| crystal | space group | case | functional | result |
|---|---|---|---|---|
| CuPdLa2O6 | R-3 | +3% biaxial strain parallel to (0001) | PBEsol+DMFT | largest long-lived d-shell local moment in the paramagnetic state 0.822 Bohr magnetons; instantaneous d-shell moment (maximum over sites) 1.123 Bohr magnetons |
| AlB2-type chromium diboride | - | biaxially strained by +3% in the (0001) plane, cell otherwise fixed | PBEsol+DMFT | largest long-lived d-shell local moment in the paramagnetic state 0.948 Bohr magnetons; instantaneous d-shell moment (maximum over sites) 2.098 Bohr magnetons; effective mass enhancement 2.100 |
| IrNi7 | Fm-3m | - | PBEsol+DMFT | largest long-lived d-shell local moment in the paramagnetic state 0.455 Bohr magnetons; instantaneous d-shell moment (maximum over sites) 1.049 Bohr magnetons; effective mass enhancement 1.974 |
| Ti4C3O | Cmmm | - | PBEsol+DMFT | largest long-lived d-shell local moment in the paramagnetic state 0.052 Bohr magnetons; instantaneous d-shell moment (maximum over sites) 1.500 Bohr magnetons; effective mass enhancement 1.119 |
| PdCo2Mn | P3m1 | - | PBEsol+DMFT | largest long-lived d-shell local moment in the paramagnetic state 3.452 Bohr magnetons; instantaneous d-shell moment (maximum over sites) 3.637 Bohr magnetons |
| CrZr4N5 | R-3m | ε_[0001] = +2.4%, uniaxial | PBEsol+DMFT | largest long-lived d-shell local moment in the paramagnetic state 2.145 Bohr magnetons; instantaneous d-shell moment (maximum over sites) 2.588 Bohr magnetons |
| A15 Nb3Si | - | - | PBEsol+DMFT | largest long-lived d-shell local moment in the paramagnetic state 0.150 Bohr magnetons; instantaneous d-shell moment (maximum over sites) 1.727 Bohr magnetons; effective mass enhancement 1.115 |
| Sc5RhZn4 | P4/mmm | - | PBEsol+DMFT | largest long-lived d-shell local moment in the paramagnetic state 0.068 Bohr magnetons; instantaneous d-shell moment (maximum over sites) 1.188 Bohr magnetons; effective mass enhancement 1.009 |
| Ru4LaCaGe4 | P4/mmm | - | PBEsol+DMFT | largest long-lived d-shell local moment in the paramagnetic state 0.090 Bohr magnetons; instantaneous d-shell moment (maximum over sites) 1.452 Bohr magnetons; effective mass enhancement 1.112 |
| hexagonal close-packed titanium | - | - | PBEsol+DMFT | largest long-lived d-shell local moment in the paramagnetic state 0.158 Bohr magnetons; instantaneous d-shell moment (maximum over sites) 1.679 Bohr magnetons; effective mass enhancement 1.212 |
| Mn4CuC2As | P-6m2 | - | PBEsol+DMFT | largest long-lived d-shell local moment in the paramagnetic state 2.339 Bohr magnetons; instantaneous d-shell moment (maximum over sites) 2.831 Bohr magnetons |
| Cr3V3Sb2 | R32 | using the V3Mo3Sb2 cell parameters | PBEsol+DMFT | largest long-lived d-shell local moment in the paramagnetic state 0.764 Bohr magnetons; instantaneous d-shell moment (maximum over sites) 2.301 Bohr magnetons; effective mass enhancement 1.658 |
| Ni5PdCo3Fe3 | Pmm2 | at a pressure of 16 GPa | PBEsol+DMFT | largest long-lived d-shell local moment in the paramagnetic state 2.376 Bohr magnetons; instantaneous d-shell moment (maximum over sites) 2.650 Bohr magnetons |
| GaRuCd | Cmcm | - | PBEsol+DMFT | largest long-lived d-shell local moment in the paramagnetic state 0.086 Bohr magnetons; instantaneous d-shell moment (maximum over sites) 1.421 Bohr magnetons; effective mass enhancement 1.164 |
| Ag2Fe | Pnma | using the FePd2 cell parameters | PBEsol+DMFT | largest long-lived d-shell local moment in the paramagnetic state 2.458 Bohr magnetons; instantaneous d-shell moment (maximum over sites) 2.667 Bohr magnetons |
| RhMn3 | P-4m2 | shear strain of +1.8% between the [001] and [110] directions | PBEsol+DMFT | largest long-lived d-shell local moment in the paramagnetic state 1.726 Bohr magnetons; instantaneous d-shell moment (maximum over sites) 2.638 Bohr magnetons; effective mass enhancement 3.692 |